Simulation summary

Task: estimate the HLE17 result for a neutral S vacancy (site 4 of 4) in Ti3S4Se2 (space group P3m1, No. 156) (supercell size: 36 atoms).
Answer: density of states within about 0.4 eV of the Fermi level 0.489 states/eV per atom

Q: What does DFT (PBEsol) give for Ta2CrFeRu2 (space group C2/m)?
A: The density is 13.23 g/cm³, the mean distance to the nearest neighbour is 2.541 Å, the lattice constant a is 8.281 Å, the lattice constant b is 5.104 Å, the lattice constant c is 4.805 Å and the β of the conventional cell is 123.9 °.